Computed values

AsCuPZr2 (space group P3m1, #156) (m/n superlattice, m = 4, n = 4) was studied in optB88-vdW, where its DOS within ~0.4 eV of EF equals 0.456 states/eV per atom. PbRhSn (space group Cmce, #64) (m/n superlattice, m = 1, n = 1) was studied in DFT (r2SCAN), where its heat of formation equals -0.23 eV atom⁻¹. Measurements on PdSe2 (distorted pyrite-type orthorhombic, Pbca) find a density of 6.77 g/cm³. Within r2SCAN+D3(BJ), 1T-PdSe2 is found to have a mass density of 7.399 g cm⁻³, an average nearest-neighbor distance of 2.521 Å, a length of lattice vector a of 3.747 Å, a unit cell dimension c of 4.879 Å and a mean Se–neighbor distance (3 nearest neighbors) of 2.521 Å. Within TM, CuHfPdRu (space group P4/mmm, #123) (m/n superlattice, m = 1, n = 1) is found to have a heat of formation of -0.48 eV atom⁻¹.